Calculated properties

A (10-14)-oriented surface of uranium zirconium carbide UZrC2 in R-3m was studied in r2SCAN, where its work function φ equals 2.58 eV.
the TiNiSi-type MnCoGe(210) surface was studied in r2SCAN, where its work function φ equals 4.60 eV.
Within r2SCAN, interstitial Li in Sr2CuAl7 in P-4m2 is found to have an E_bind (single Li interstitial) of -0.46 eV, an intercalation voltage for one added Li atom of -0.46 V, a relaxation volume Ω_rel of an interstitial lithium atom of 12.5 Å³ and a net cell magnetic moment change ΔM for one added Li atom of 0.00 μB.
Within the study of a defect (r2SCAN, against HSE06's band edges), Zn substituting for Ga in Ag2Ga2SeS3 in C2 is found to have a formation energy of the defect with the Fermi level at mid-gap, under growth conditions that favour it of 0.29 eV and a defect formation energy at mid-gap on the lowest-energy site under the most favorable growth conditions of 0.29 eV.